GGA-PBEsol run on BaAu2O2 [I41/amd], neutral Ba interstitial, 30-atom cell, from the pure elements (remark: doubtful: two programs disagree under PBEsol) finished: formation energy E_f = -0.07 eV
HSE06 hybrid DFT run on TiAgF6 (titanium silver fluoride) [P-1], neutral interstitial O (O_i), 32-atom cell, μi = μi(pure element) (remark: doubtful: it includes the strain energy of another functional's geometry) finished: formation energy E_f = 2.59 eV
AM05 run on MgCdZnO3 (magnesium cadmium zinc oxide) [C2/m], neutral Cd antisite on the Mg site (Cd_Mg), 36-atom cell, μi = μi(pure element) (remark: doubtful: it includes the strain energy of another functional's geometry) finished: formation energy E_f = 3.40 eV
vdW-DF2 run on Nb-Rh-Co compound NbRhCo4 [F-43m], neutral interstitial N (N_i), 24-atom cell, μi = μi(pure element) (remark: doubtful: it includes the strain energy of another functional's geometry) finished: formation energy E_f = 1.77 eV
r2SCAN meta-GGA run on Sr3ScTi2O9 (strontium scandium titanium oxide) [P-3m1], neutral Sr vacancy defect (Vac_Sr) (site 2 of 2), 30-atom cell, μi = μi(pure element) finished: formation energy E_f = 9.93 eV
r2SCAN meta-GGA run on Ni9Ga2As [P4/mmm], neutral Ga vacancy, 48-atom cell, from the pure elements finished: formation energy E_f = 3.04 eV
HSE06 hybrid DFT run on Ta4Rh3 [P6/mmm], neutral O interstitial, 28-atom cell, Ta-rich (remark: doubtful: it includes the strain energy of another functional's geometry) finished: formation energy E_f = -2.56 eV
HSE06 hybrid DFT run on Pb4Se3Te [C2/m], neutral Te-on-Pb antisite (site 1 of 5), 32-atom cell, from the pure elements finished: formation energy E_f = 2.07 eV